With PBEsol, we obtain for a Bi1 In1 Sn3(010) slab in No. 11 (8.0 Å film) (remark: doubtful: the cells may differ in a second way, such as a distortion that only some of them made, so their differences needn't come from the stated change) a surface formation energy of 0.46 J m⁻².

With optB88-vdW, we obtain for C3 Hf8 N2 in No. 12 a DOS near EF (about ±0.4 eV) of 0.396 states/eV per atom.